With HSE06, we obtain for KNd2NbO6 [C2/m] a phonon thermal conductivity along a at 300 K from the BTE with HSE06 force constants of 3.42 W/m·K, a BTE-calculated LTC along the b axis at 300 K using HSE06 of 4.33 W/m·K, a HSE06 κ_ph(300 K) along the crystallographic c axis from the Peierls–Boltzmann equation of 2.90 W/m·K, a mean free path above which phonons carry half of the heat at 300 K (Boltzmann transport, HSE06) of 29.6 nm, an isotropic average of κ_l at 300 K in the absence of isotopic disorder (HSE06 Boltzmann transport calculation) of 3.55 W/m·K and a four-phonon scattering fraction for heat-carrying phonons at 300 K (BTE, HSE06) of 4.9 %.

Calculations on Cu2Ta4O11 [C2/c, no. 15] with r2SCAN yield a K_0 of 195 GPa.